Pt2SrSi2 (space group P4/nmm), spin polarisation off / r2SCAN meta-GGA / density 9.68 g cm⁻³ / cohesive energy (E_coh) 5.47 eV per atom / DOS at the Fermi level 0.41 per eV per atom
MnCsCl4 (space group P4/mmm) / r2SCAN+U+rVV10 / density 3.09 g cm⁻³ / DOS at the Fermi level 0.104 per eV per atom
Mo6GdSe8 (space group R-3) / r2SCAN meta-GGA / density 7.29 g cm⁻³ / decomposition energy ΔEd (compound minus competing phases) 2 meV/atom / cohesive energy (E_coh) 4.71 eV per atom / DOS at the Fermi level 0.54 per eV per atom
NaHTe (space group P2_1/m) / r2SCAN meta-GGA / density 3.48 g cm⁻³ / decomposition energy ΔEd (compound minus competing phases) 89 meV/atom / cohesive energy (E_coh) 2.38 eV per atom
Ir2ErSi2 (space group I4/mmm) / r2SCAN meta-GGA / density 12.49 g cm⁻³ / DOS at the Fermi level 0.34 per eV per atom
Os3Sb2As4 (space group P21/c) / r2SCAN meta-GGA / density 11.06 g cm⁻³ / decomposition energy ΔEd (compound minus competing phases) 49 meV/atom / cohesive energy (E_coh) 4.71 eV per atom
GdRh6InB2 (space group Fm-3m) / r2SCAN meta-GGA / density 10.57 g cm⁻³ / cohesive energy (E_coh) 5.74 eV per atom / DOS at the Fermi level 0.60 per eV per atom
CaCs2Cl4 (space group I4/mmm) / DFT (PBE) / density 2.88 g cm⁻³ / decomposition energy ΔEd (compound minus competing phases) -2 meV/atom / cohesive energy (E_coh) 3.54 eV per atom
Al2VO4 (space group Imma) / r2SCAN meta-GGA / density 4.19 g cm⁻³ / decomposition energy ΔEd (compound minus competing phases) 70 meV/atom / cohesive energy (E_coh) 6.27 eV per atom
HgAsO3 (space group P-31m) / r2SCAN meta-GGA / density 6.84 g cm⁻³ / decomposition energy ΔEd (compound minus competing phases) -24 meV/atom / cohesive energy (E_coh) 3.43 eV per atom
Ba3CdSn2 (space group P-3m1) / r2SCAN meta-GGA / density 5.54 g cm⁻³ / decomposition energy ΔEd (compound minus competing phases) 110 meV/atom / cohesive energy (E_coh) 2.89 eV per atom / DOS at the Fermi level 0.47 per eV per atom
EuGe (space group Cmcm) / DFT (PBE) / density 7.10 g cm⁻³ / cohesive energy (E_coh) 3.57 eV per atom / DOS at the Fermi level 1.03 per eV per atom
NbCr5Li3F18 (space group P321) / r2SCAN+U / density 3.77 g cm⁻³ / decomposition energy ΔEd (compound minus competing phases) 55 meV/atom
Y2O2(CN2) (yttrium oxycyanamide) (space group P-3m1) / r2SCAN meta-GGA / density 4.26 g cm⁻³ / decomposition energy ΔEd (compound minus competing phases) -66 meV/atom / cohesive energy (E_coh) 6.84 eV per atom
PtCs2Cl5 (space group P4/mmm) / r2SCAN meta-GGA / density 3.94 g cm⁻³ / decomposition energy ΔEd (compound minus competing phases) 17 meV/atom / cohesive energy (E_coh) 3.24 eV per atom / DOS at the Fermi level 0.05 per eV per atom
Fe2CuNaS4 (space group P1) / r2SCAN meta-GGA / density 3.09 g cm⁻³ / decomposition energy ΔEd (compound minus competing phases) 32 meV/atom / cohesive energy (E_coh) 3.96 eV per atom
ZnHgGeSe4 (space group I-4) / r2SCAN+rVV10 / density 6.19 g cm⁻³ / decomposition energy ΔEd (compound minus competing phases) 19 meV/atom / cohesive energy (E_coh) 2.90 eV per atom
CrO2 (space group I-42d) / r2SCAN+rVV10 / density 2.93 g cm⁻³ / cohesive energy (E_coh) 5.08 eV per atom / DOS at the Fermi level 0.096 per eV per atom [lab value: CrO2 (P42/mnm): density 4.8 g/cm³ (powder), cohesive energy 5.16 eV per atom]
BiBr3 (bismuth bromide) (space group P6_3/mmc) / r2SCAN+D4 / density 2.51 g cm⁻³ / decomposition energy ΔEd (compound minus competing phases) 139 meV/atom [lab value: BiBr3 (P21/c): density 5720 kg/m³ (298 K)]
chalcopyrite manganese silicon phosphide / r2SCAN meta-GGA / density 3.08 g cm⁻³ / decomposition energy ΔEd (compound minus competing phases) -21 meV/atom / cohesive energy (E_coh) 4.06 eV per atom
TiFe2Si (space group Fm-3m) / r2SCAN meta-GGA / density 6.93 g cm⁻³ / decomposition energy ΔEd (compound minus competing phases) -39 meV/atom / cohesive energy (E_coh) 5.20 eV per atom
Na2C2O4(CO3) (space group P21/m) / r2SCAN meta-GGA / density 1.96 g cm⁻³ / decomposition energy ΔEd (compound minus competing phases) 47 meV/atom / cohesive energy (E_coh) 5.32 eV per atom
Cu2BaO2 (space group I4_1/amd) / DFT (PBE) / density 5.80 g cm⁻³ / decomposition energy ΔEd (compound minus competing phases) -25 meV/atom / cohesive energy (E_coh) 4.38 eV per atom
RuMgLaSrO6 (space group P2_1/m) / r2SCAN meta-GGA / density 6.08 g cm⁻³ / decomposition energy ΔEd (compound minus competing phases) -24 meV/atom / cohesive energy (E_coh) 5.77 eV per atom